Computed values

Calculations on the (010) surface of ordered Ge0.5Si0.5O2 (space group Pmn2_1, no. 31) (17.3 Å thick layer) with rigid-ion Morse (force field) yield a surface energy of 2.15 J/m².